| formula | case | theory | remark | kB T² d ln k_des/dT for molecular desorption at 250 °C [eV] | log10 of the rate constant for non-dissociative desorption in s⁻¹ at 150 °C | log10 of the rate constant for non-dissociative desorption in s⁻¹ at 250 °C |
|---|---|---|---|---|---|---|
| methyl-terminated amorphous SiO2 with residual OH (2.8 Si-CH3 and 1.4 OH per nm²), a model of SiOCH | SiH2I2 adsorbed, lateral cell area: 1.45 nm² | transition-state theory on rev-vdW-DF2//r²SCAN+rVV10 | not checked against measurements; one patch of a glass that a learned potential made; the slab may have a lower form | 0.44 | 11.7 | 12.7 |